Calculated properties

Within ωB97M-V/SMD//B3LYP-D4 with no outer waters, the aqueous [Sr(H₃SiO₄)(H₂O)₆]⁺ ion (distorted dodecahedral, singlet, ligand bound by 1 O and 1 OH, protonated at O ×2 and coordinated O; ligand, in any protonation state: silicate) is found to have a WBI(Sr–O_ligand) of 0.04, a Wiberg bond order from Sr to the ligand's OH of 0.04, a smallest Wiberg bond order among the Sr–OH2 bonds of 0.04 and a largest Sr–O(water) Wiberg bond index of 0.05.